DFT results

| compound | symmetry | method | result |
|---|---|---|---|
| SrScRuO6 | P312 | r²SCAN | 3d-projected electron count per Sc site in the occupied bands 1.2; occupied Sc 3d band center relative to the Fermi level -3.15 eV; 4d-projected electron count per Ru site in the occupied bands 5.2; occupied Ru 4d band center relative to the Fermi level -5.68 eV; 2p-projected electron count per O site in the occupied bands 4.8; occupied O 2p band center relative to the Fermi level -2.71 eV |
| CaYBi | I4/mmm | r2SCAN+rVV10 | 4d-projected electron count per Y site in the occupied bands 2.2; occupied Y 4d band center relative to the Fermi level -1.64 eV; 6s-projected electron count per Bi site in the occupied bands 1.7; occupied Bi 6s band center relative to the Fermi level -11.38 eV; 6p-projected electron count per Bi site in the occupied bands 4.4; occupied Bi 6p band center relative to the Fermi level -2.91 eV |
| Ba2ZnFe2F14 | #7 | r2SCAN+U | 5p-projected electron count per Ba site in the occupied bands 6.0; barycentre of the filled part of the Ba 5p band referenced to the valence band edge E_v -9.20 eV; 3d-projected electron count per Zn site in the occupied bands 9.9; barycentre of the filled part of the Zn 3d band referenced to the valence band edge E_v -3.56 eV; 3d-projected electron count per Fe site in the occupied bands 5.5; barycentre of the filled part of the Fe 3d band referenced to the valence band edge E_v -5.36 eV |
| InCrO4F | #12 | r²SCAN | 2p-projected electron count per O site in the occupied bands 4.7; barycentre of the filled part of the O 2p band referenced to the valence band edge E_v -1.99 eV; 2p-projected electron count per F site in the occupied bands 5.5; barycentre of the filled part of the F 2p band referenced to the valence band edge E_v -2.46 eV |